First-principles data

When lanthanum oxytelluride [I4/mmm] is calculated with LAK, the formation energy is -3.24 eV per atom. We ran PBEsol on Cs2CdSn3Se8 [P212121] and found that its formation energy is -0.63 eV per atom. We ran MS2 on defect chalcopyrite zinc gallium sulfide [I4̄] and found that its formation energy is -0.77 eV per atom. We ran r2SCAN on layered perovskite Sr2RuO4 [I4/mmm] and found that its formation energy is -2.36 eV per atom. When Li₂In₂SiS₆ [Cc] is calculated with optB86b-vdW, the formation energy is -0.92 eV per atom. When dimercury difluoride [I4/mmm] is calculated with r2SCAN, the formation energy is -1.36 eV per atom. In experiments on it, the formation enthalpy is -1.26 eV/atom (298 K). We ran optB86b-vdW on wurtzite-stannite Cu₂MgSiS₄ and found that its formation energy is -0.76 eV per atom. When monoclinic tungstic oxide [P2₁/c] is calculated with revPBE, the formation energy is -2.04 eV per atom. In the lab, it shows a formation enthalpy of -201.45 kcal/mol (298 K, yellow form).